DFT results

1. Al0.25Ga0.75N with Si3N4 films on its polar faces, Ga atom (bonded to 4 N at 1.94 to 1.97 Å; 5.8 Å into the Al0.25Ga0.75N from the interface at the metal face (0001) of Al0.25Ga0.75N) in a stack: HSE06 ΔSCF (remark: atoms' shifts narrowly missed their lab check; one small model of the interface) Ga 2p BE shift (reference: mean peak position inside the Al0.25Ga0.75N) 0.00 eV
2. Nb_2/h-BN monolayer, lowest-energy structure found, unreacted with the surface: r²SCAN+rVV10 (remark: this method missed its lab check) cluster binding energy per atom vs. separated adatoms on the surface (positive = bound) 1.55 eV, energy to remove one atom from the cluster as an isolated adatom 3.10 eV, E_form per atom (vs. bulk metal) 4.28 eV, average energy per atom needed to remove all atoms of the cluster from the surface to vacuum as free atoms 2.48 eV
3. VSi2 (P6_222, No. 180), free-standing 0.21 nm thick (0001) film, 1 atom thick, at 300 K, current in the [11-20] direction: RPBE on rescaled r²SCAN geometries (remark: not checked against measurements) width-normalized ballistic conductance 3.43 G₀/nm, G_ballistic/A 1.25 ×10¹⁵ S/m², specific ballistic conductance (G/A) divided by its bulk value 2.99, conductivity relative to bulk at the same constant relaxation time 9.75, percentage of ballistic conductance carried by majority-spin electrons 43 %
4. CCCCC* dissociation into CCCC* and C* on the Al/Co-terminated CoAl(110) surface: r²SCAN+rVV10//rev-vdW-DF2 (remark: the same calculation in rev-vdW-DF2 missed its lab check; the slab's lower magnetic state isn't used) barrier height from the adsorbed reactant to the transition state 1.38 eV
5. wet-chemical oxidation by aqueous HO2⁻ of the Ge-H bond in GeH(GeH3)2-H (cluster model for germanium), no further explicit waters, etchant at 1 mol/L, one-step oxidation: ωB97M-V/C-PCM//B3LYP-D4 (remark: this method missed its lab check; the change with temperature is unreliable; B3LYP-D4 and ωB97M-V disagree, so the saddle may be misplaced; probably too high, as this functional overestimates saddles with a long O-O bond; with so few waters the separated reactants lie too high, so the etchant seems too reactive; ωB97M-V's barriers for Ge and SiGe are far above those from measured etch rates) base-10 logarithm of the per-bond Eyring rate in s⁻¹ at 80 °C and an etchant concentration of 1 mol L⁻¹ -3.6
6. gaseous InMe(OH)2, name: dihydroxo(methyl)indium: ωB97M-V//ωB97X-D3(BJ) O 2p component of the MO emptied upon vertical ionization 95 %, root-mean-square radius of the orbital emptied on vertical ionisation 1.9 Å
7. NiAl (Pm-3m, No. 221), step along [010] on the Al-ended (100) surface, single-height step on vicinal (401) with 11.4 Å wide terraces, no reconstruction, PBEsol lowest-energy edge at midpoint chemical potentials, minimum coordination number 8 at Al, Al-deficient by 0.5 atoms per repeat unit with respect to the bulk and terraces, at the Al site with coordination number 8 within 2.98 Å: DFT-PBEsol outward displacement from the bulk position normal to the vicinal surface -0.07 Å, average relative bond-length change Δd/d_bulk -1.1 %
8. atomistic model 4 of SiO2 on the basal planes of 4H-SiC, mean line of the regular Si atoms inside the 4H-SiC in a stack: r²SCAN ΔSCF on HSE06 geometries (remark: one small model of the interface) XPS binding energy of Si 2p with respect to the valence band edge of 4H-SiC, calibrated to a single experimental line 99.58 eV
9. substitutional In on the Sn site in a freestanding puckered SnS monolayer: rev-vdW-DF2 (remark: a lower bound, as the guest's own compounds aren't counted; not checked against measurements) E_form (neutral, Sn-rich, solid In reservoir) 0.59 eV, E_form (neutral, S-rich, solid In reservoir) -0.24 eV
10. clean ruthenium (0001) surface, tetrakis(tert-butoxo)hafnium adsorbed on a full inhibitor layer of aniline (bound by aniline → C6H6N* + ½ H2; 1.9 per nm²), A = 1.57 nm², P = 10 Pa: transition-state theory on rev-vdW-DF2//r²SCAN+rVV10 (remark: not checked against measurements; with estimated vibrations) log₁₀ of the equilibrium fractional surface coverage of the undissociated molecule at 250 °C, reactions excluded -8.4
11. antipolar orthorhombic (Pbca) Hf0.5Zr0.5O2 with Ga on 6.25% of the cation sites and compensating vacancies on 1.56% of the O sites, stress-free, one quasi-random Hf15Zr15Ga2O63 cell: DFT-PBEsol (remark: not checked against measurements) shortest edge length of the pseudo-cubic unit cell 4.998 Å, intermediate pseudocubic lattice parameter 5.059 Å, longest pseudocubic lattice constant 5.214 Å
12. 211 MAX phase V2AlC, (0001)-oriented single crystal, current in the (0001) plane at 90° to [11-20], completely diffuse boundary scattering at the surfaces: r²SCAN + a Boltzmann size-effect model (remark: not checked against measurements; its bulk resistivity comes from a calculation that missed its lab check) square-wire resistivity at 295 K and 5 nm linewidth 28.1 μΩ·cm, square-wire resistivity at 295 K and 10 nm linewidth 21.0 μΩ·cm, square-wire resistivity at 295 K and 20 nm linewidth 17.3 μΩ·cm
13. 3C-SiC, Sr at the Si position (Sr_Si), 300 K, defect conc. 1E20/cm3, q = +2, 2 unpaired e⁻, relaxation-time approx., excl. free-carrier scattering: r²SCAN + T-matrix and Boltzmann transport (remark: this method missed its lab check on dopants that give free carriers; the defect's scattering is probably a little low; leaves out scattering by the defect's spin or reorientation; may not be converged in the phonon mesh) 50% accumulation frequency of the lattice thermal conductivity 4.1 THz, phonon mean free path at 50% cumulative thermal conductivity 270 nm
14. zircon-type HfSiO4, Al at the Si position (Al_Si), charge 0, spin 1/2, about Cs symmetry, nucleus: Si with 4 O at 1.62 to 1.63 Å, 3.29 Å from the atom with the most spin: PBEsol on HSE06 geometries (remark: a lower, rearranged state exists) net spin within the atom's Voronoi cell -0.001 electrons
15. low-cristobalite SiO2 (101) facet terminated by single silanols at 4.9/nm², surface O atom (bonded to H and Si, and to Hf of the adsorbate; level with the adsorbate-free surface's top heavy atom) beside the adsorbed product of the step O-H* + Hf(OEt)4 → O-Hf(OEt)3* + EtOH, surface concentration Γ = 0.61 nm⁻²: HSE06 ΔSCF on r²SCAN+rVV10 geometries (remark: its lab check passed, but had no case like this; the product may have lower forms) O 1s XPS peak position on a binding-energy scale zeroed at the adsorbate-free surface's vacuum level and calibrated with one measured line 538.99 eV, O 1s CLS relative to the substrate component 1.04 eV
16. [Cu(C2H7NO)2(H2O)2]²⁺(aq), octahedral, doublet, ligand bound by 2 alcohol OH and 2 amine N, protonated at coordinated alcohol O ×2; ligand, in any protonation state: ethanolamine: B3LYP-D4/C-PCM with 12 explicit outer waters mean copper–amine nitrogen bond length 2.010 Å, mean bond length from Cu to the ligand's alcohol OH 2.265 Å, mean copper–oxygen distance for inner-sphere water ligands 2.232 Å, number of solute–outer water hydrogen bonds with the solute as donor 9, number of hydrogen bonds accepted from outer-sphere water molecules 2
17. gaseous CrI⁻, anion of: chromium monoiodide: ωB97M-V//ωB97X-D3(BJ) (remark: a ground state's spin is unsure) spin multiplicity of the lowest electronic state 7
18. clean (001) surface of monoclinic HfO2, ordered monolayer of the phosphonic acid C2H7O3P (R-PO(OH)2 → RPO3H* + H*, R = ethyl, H* on a surface anion), coverage 3.79 molecules nm⁻², 1 per surface cell: optB88-vdW on rev-vdW-DF2 geometries (remark: this kind of calculation missed its lab check; such changes were mostly too negative) work function change upon coating (vacuum level shift, no band bending) -1.64 eV
19. theta-Al2O3, O-site vacancy (V_O), charge -1, spin 1/2, on the O site with 3 Al at a mean 1.79 Å, about Cs symmetry, nucleus: Al with 3 O at 1.81 to 1.88 Å and 1 Al at 2.46 Å, 3.04 Å from the atom with the most spin, mean of 2 alike: DFT-HSE06 (remark: the isotropic part lacks core polarization) principal ²⁷Al hyperfine coupling of smallest magnitude 137 MHz, intermediate-magnitude principal value of the ²⁷Al hyperfine tensor 144 MHz, ²⁷Al principal hyperfine constant Aii (largest in magnitude) 210 MHz
20. β-Si3N4(0001) with mixed OH/NH termination (6.0 and 6.0 groups per nm², respectively), reaction Ru(chd)(CO)3 → Ru(chd)(CO)2* + CO (Ru(chd)(CO)3 = tricarbonyl(1,3-cyclohexadiene)ruthenium), 1.50 nm² periodic slab model: optB88-vdW//r²SCAN+rVV10 (remark: not checked against measurements; the slab has a lower form) reaction energy to the adsorbed products, relative to the separated reactants 0.57 eV, reaction energy from the separated reactants to the separated products 0.76 eV, desorption energy of the gaseous by-product 0.19 eV
21. free-standing ZrO2 slab (parent phase: non-polar orthorhombic Pbcn, orientation: (110), cation layers: 4), indexing cell 5.0 Å × 5.6 Å × 5.2 Å, H2O uptake of 3 per 39 Å² per side: LDA on r²SCAN+rVV10 geometries (remark: not checked against measurements; the Pbcn crystal isn't quite a minimum; it may have no barrier to the lower form; some molecules are loosely bound and turn easily; sensitive to the arrangement of H; only metastable) vacuum-level difference ΔE_vac between the two sides (absolute value) 0.00 eV
22. Si-terminated bare CoSi2(111) surface (outermost trilayer Si-Co-Si), C atom (bonded to H and 2 C; one of 2 alike) of intact adsorbed thiophene, surface concentration Γ = 0.91 nm⁻²: RPBE ΔSCF on r²SCAN+rVV10 geometries (remark: its lab check passed, but had no case like this) C 1s BE (vs. EF, one-point calibration to experiment) 284.22 eV
23. non-crystalline Ga2O3, Ga atom (neighbours O at 1.85, 1.86 and 1.90 Å; nearest metal Ga at 2.87 Å; 1.68 Å from the defect) with the most spin in its sphere at an O vacancy (charge +1; the missing O was bonded to 3 Ga; nearest metals Ga at 1.7 Å, Ga at 2.0 Å, Ga at 2.3 Å, Ga at 3.1 Å and Ga at 3.6 Å): LAK on r²SCAN geometries (remark: a learned potential made the glass; this form is never the stable one in HSE06) s contribution to the local spin moment in the PAW sphere 0.101 electrons, p-electron spin moment of the atom within its PAW sphere 0.097 electrons, net spin of d character in the atom's projector augmented-wave sphere 0.014 electrons
24. the gas-phase dissociation EtCOOH → CH3CH2CO + OH, parent molecule: propionic acid: r²SCAN-D4//ωB97X-D3(BJ) (remark: not checked against measurements) bond dissociation energy at 0 K 4.53 eV